orthorhombic LuAlTa2O8 (space group Imm2) / PET-OMat-S (machine-learned potential) (remark: without LO-TO splitting) / highest optical phonon frequency at Γ: 833 1/cm
monoclinic Sr3La3P3Te2Se (space group Cm) / DFT (r2SCAN) (remark: doubtful) / electron band mass: 0.40 m_e
triclinic W3Te2S4 (space group P1) / r2SCAN+rVV10 / average volume per atom: 21.0 Å³/atom
In2Ga3P2As3 (space group Imm2), +2% biaxial strain in the (001) plane, other dimensions held / PET-MAD-S 1.6 (machine-learned potential) / E_strained − E_unstrained: 8.283 meV per atom / average in-plane normal stress (+ tensile, − compressive): 2.644 GPa